DFT results

Cl-terminated Si(111), reaction GeCl2(g) + Cl* → GeCl3* (insertion in a surface bond) at a surface Si atom, in-plane supercell area of 1.15 nm² by r2SCAN+rVV10 (remark: its k-points omit Γ, so the gap may be too wide) → top of the slab's occupied states referenced to vacuum before the step -6.01 eV, position of the initial slab's lowest empty electronic state relative to E_vac -4.82 eV